Calculated properties

| compound | case | theory | remark | ¹⁷O quadrupole coupling constant (C_Q) [MHz] |
|---|---|---|---|---|
| amorphous InGaZnO4 | O atom (bonded to 1 In, 1 Ga and 1 Zn; 2.58 Å from the defect) at interstitial H (charge -1; as H on metal; nearest metals Zn at 1.6 Å, Ga at 1.8 Å, Ga at 2.7 Å, In at 3.1 Å and Ga at 3.3 Å) | HSE06 on r2SCAN geometries | such values missed their lab check; a learned potential made the glass; usually not the lowest form at this charge | 4.89 |